We ran r2SCAN+U on MgNiF₅ (C2/c, no. 15) and found that its slope of Eg versus pressure is 0.9 meV/GPa, its computed band gap volume deformation potential is -0.07 eV, its computed direct band gap deformation potential ∂Eg,dir/∂ln V is -0.58 eV, its log-log slope of magnetic moment versus volume is 0.48 and its hydrostatic bulk modulus is 83.2 GPa.
When Ba₈SrAu₆ (R-3, no. 148) is calculated with r2SCAN+rVV10, the shortest Ba–Au bond length is 3.21 Å and the shortest Sr–Au bond length is 3.25 Å.
When Ca₂Ag₄Al₅ (Fmmm, no. 69) is calculated with DFT-r2SCAN, the K0 is 71 GPa.
We ran DFT-HSE06 on TlSrO₂Cl (P2₁/m, no. 11) and found that its computed band-gap energy is 3.39 eV.